Simulation summary

## Pt2Ni2Cu3Ru [I4mm, #107]
rVV10 results
remark: doubtful: it includes the strain energy of another functional's geometry
energy of mixing from PtNiCu2 and PtNiRu2 in the P4mm structure: 112.7 meV/atom